Task: estimate the optB88-vdW//rev-vdW-DF2 result for NHN* dissociation to N2* + H* at the (111) surface of rhodium (remark: not checked against measurements).
Answer: ΔE_rxn (species adsorbed separately) -1.07 eV

Task: estimate the RPBE//rev-vdW-DF2 result for the surface reaction SiH3N(CH3)2* → SiH2N(CH3)2* + H* on the Si-terminated MnP-type RhSi(011) surface (axes b < a < c) (remark: not checked against measurements).
Answer: ΔE_rxn (species adsorbed separately) -0.83 eV

Q: What does rev-vdW-DF2//r²SCAN+rVV10 give for the reaction O-H* + O-GaMe2* → (O)2GaMe* + CH4 (later ligand exchange; following O-H* + GaMe3 → O-GaMe2* + CH4; the grafted Ga is bonded to one O and one OH of the surface) on hydroxylated bixbyite In2O3(111), with 3.4 bridging OH per nm² (1.78 nm² cell) (remark: not checked against measurements; may be largely strain)?
A: The reaction energy with products at infinite separation is 0.92 eV, the reaction energy with products still adsorbed is 0.73 eV and the E_des of the gaseous product is 0.19 eV.

Q: What does RPBE//rev-vdW-DF2 give for *CCN → *C2 + *N on Al3Ta(110) (Al-terminated) (remark: not checked against measurements)?
A: The ΔE_rxn (species adsorbed separately) is 0.57 eV.

Q: What does RPBE//rev-vdW-DF2 give for the reaction H2* → 2 H* on Si-terminated IrSi(011) (axes b < a < c) (remark: not checked against measurements)?
A: The ΔE_rxn (species adsorbed separately) is -0.48 eV.

Task: estimate the optB88-vdW//rev-vdW-DF2 result for CH3NC(CH3)NC* dissociation to CH2NC(CH3)NC* + H* at the (10-15) surface of ruthenium (remark: not checked against measurements).
Answer: ΔE_rxn (species adsorbed separately) -0.33 eV

Task: estimate the optB88-vdW//rev-vdW-DF2 result for CH3CH2OH* → CH3CHOH* + H* on Mo(110) already carrying 5.3 × 10¹⁴ Br adatoms/cm² (1.12 nm² cell) (remark: not checked against measurements; the layer rearranges into a higher form than its reference, and a lower one may exist).
Answer: ΔE_rxn (species adsorbed separately) 0.19 eV

Q: What does r²SCAN+rVV10 give for the reaction triazole → C2H2N3* + H* (by N-H scission; triazole = 1,2,4-triazole) on bare Cu(111) (0.88 nm² cell) (remark: not checked against measurements)?
A: The reaction energy before product desorption, relative to the separated reactants is -1.24 eV.